{"formula": "α-Al2O3", "sg": "R-3c", "case": "Zr on Al's site, charge +1, no free-carrier scattering, averaged over directions", "xc": "r2SCAN + T-matrix and Boltzmann transport", "remark": "this method missed its lab check on dopants that give free carriers; the defect's scattering is probably a little low", "defect concentration for a 10% reduction in lattice thermal conductivity at 300 K [cm^-3]": 2.1e+19, "defect concentration for a 50% reduction in lattice thermal conductivity at 300 K [cm^-3]": 4e+20}
{"formula": "the reaction HCOOH* → COOH* + H* on Mo(110) precovered with 1.7 PhEt per nm²", "case": "1.75 nm² cell, PhEt: ethylbenzene", "xc": "harmonic transition-state theory on r2SCAN+rVV10//rev-vdW-DF2", "remark": "the same calculation in rev-vdW-DF2 missed its lab check on clean surfaces' barriers; the barrier may be too high, as the path starts above the reactants' lowest state; the search may have missed a lower arrangement of the layer", "log10 k_fwd (s⁻¹) at 200 °C": 10.0, "log10 k_fwd (s⁻¹) at 300 °C": 10.6, "log10 k_fwd (s⁻¹) at 400 °C": 11.0, "300 °C reverse rate constant per site at unit coverages, log10(k/s⁻¹)": 3.9}
{"formula": "antipolar Pbca HfO2 (100) slab in vacuum (6 cation layers)", "case": "Miller indices referred to a 10.0 × 5.2 × 5.0 Å cell, NH substituted for O, 2 per 26 Å² surface cell on each side", "xc": "r2SCAN+rVV10", "remark": "not checked against measurements", "γ_surf (mean of both faces, relative to the crystal and free NH3 and H2O at 0 K) [J/m^2]": 3.46, "energy measured from bulk monoclinic (P21/c) and reservoirs of free NH3 and H2O at 0 K [meV per cation]": 969.7, "parent-crystal ΔE vs. bulk monoclinic (P21/c) [meV per cation]": 24.0, "surface functionalization energy per O replaced by NH (from the bare film, reactant NH3, byproduct H2O, negative if downhill) [eV]": 0.892}
{"formula": "Cl on O's site in amorphous In-Ga-Zn oxide (In:Ga:Zn = 3:2:1)", "case": "at an O site originally bonded to Ga at 1.82 Å, Zn at 1.88 Å, In at 2.14 Å, Fermi level at the conduction band minimum, against ½Cl2 and ½O2", "xc": "DD-PBE0", "remark": "a learned potential made the glass; not checked against measurements; one site in one model", "defect formation energy, q = +1 [eV]": 2.42, "defect formation energy, q = -1 [eV]": 3.70}